transition state for diffusion of B into the stepped Rh(211) surface, 1.4 B atoms/nm², between its most stable site up to 2.15 Å deep and that 2.15 to 4.3 Å deep by rev-vdW-DF2 => maximum atomic displacement d_max in the host 0.85 Å, lattice distortion energy of the host 2.22 eV
O at a subsurface interstitial site of the Si/Ti-terminated Ti5Si3(0001) surface, the most weakly bound atom of an adsorbed layer of 10.4 O atoms/nm² (5 per cell), with the others left on the surface, most stable site up to 2.15 Å deep by rev-vdW-DF2 => magnitude of the largest host-atom displacement from all O in the simulation cell 0.29 Å, energy needed to deform the host lattice to accommodate all O atoms in the cell 0.71 eV
atomic N on the Mo/Si-terminated tetragonal MoSi2(110) surface, the most weakly bound atom of an adsorbed layer of 9.3 N atoms/nm² (5 per cell), with the others left on the surface, most stable site by rev-vdW-DF2 (remark: the layer reconstructs the surface, and other reconstructions may be lower; metastable, as a structure with another adatom moved lies lower) => magnitude of the largest host-atom displacement from all N in the simulation cell 1.26 Å, energy needed to deform the host lattice to accommodate all N atoms in the cell 2.46 eV
the transition state for diffusion of H into the Ru(10-11) surface, 1.5 H atoms/nm², between its most stable site up to 2.15 Å deep and that 2.15 to 4.3 Å deep by rev-vdW-DF2 => maximum atomic displacement d_max in the host 0.13 Å, lattice distortion energy of the host 0.30 eV
transition state for diffusion of N into the stepped Mo(321) surface, the most weakly bound atom of an adsorbed layer of 10.8 N atoms/nm² (6 per cell), with the others left on the surface, between its most stable site on the surface and that up to 2.15 Å deep by rev-vdW-DF2 (remark: a whole plane shifted sideways, so it may depend on the slab's size) => magnitude of the largest host-atom displacement from all N in the simulation cell 1.60 Å, energy needed to deform the host lattice to accommodate all N atoms in the cell 6.69 eV
the transition state for diffusion of N into the Al-terminated NiAl(100) surface, the most weakly bound atom of an adsorbed layer of 10.6 N atoms/nm² (7 per cell), with the others left on the surface, between its most stable site up to 2.15 Å deep and that 2.15 to 4.3 Å deep by rev-vdW-DF2 => magnitude of the largest host-atom displacement from all N in the simulation cell 1.02 Å, energy needed to deform the host lattice to accommodate all N atoms in the cell 1.99 eV
F at a subsurface interstitial site of the Co/Si-terminated CoSi2(110) surface, the most weakly bound atom of an adsorbed layer of 4.9 F atoms/nm² (4 per cell), with the others left on the surface, most stable site 2.15 to 4.3 Å deep by rev-vdW-DF2 (remark: metastable, as a structure with another adatom moved lies lower) => magnitude of the largest host-atom displacement from all F in the simulation cell 1.17 Å, energy needed to deform the host lattice to accommodate all F atoms in the cell 3.49 eV